Simulation summary

With transition-state theory on r²SCAN+rVV10 (no better than guessing on published processes), we obtain for the initial uptake of MoCl5 after the inhibitor trimethoxy(propyl)silane (100 Pa; a full layer wherever it stays) on amorphous MoO3 with 4.1 OH per nm² (a model of molybdenum's native oxide) versus amorphous SiO2 with 4.1 OH per nm² (precursor at 10 Pa) (remark: this method missed its lab check on sticking probabilities; first steps on ideal surfaces, not a film's selectivity; one patch of a glass that a learned potential made; the limits are for a further step that takes 1 s or no time; the slab has a lower form; this approach missed its lab check on selectivity; uptake on SiO2 may be too low; uptake on oxidised Mo is rough) a lower limit of the base-10 logarithm of the rate of uptake on oxidised Mo relative to that on SiO₂ at 250 °C of -1.7, a lower limit of the base-10 logarithm of the rate of uptake on oxidised Mo relative to that on SiO₂ at 400 °C of -1.3, a lower limit of the base-10 logarithm of the rate of uptake on oxidised Mo relative to that on SiO₂ at 550 °C of -1.0, a log10 of the oxidized-Mo/SiO₂ uptake rate ratio, upper limit, at 250 °C of 1.0, a log10 of the oxidized-Mo/SiO₂ uptake rate ratio, upper limit, at 400 °C of 1.5 and a log10 of the oxidized-Mo/SiO₂ uptake rate ratio, upper limit, at 550 °C of 1.5.